First-principles data

HSE06 run on Cs2RbCuO2 in P42/mnm finished: calculated direct gap Eg^dir = 2.83 eV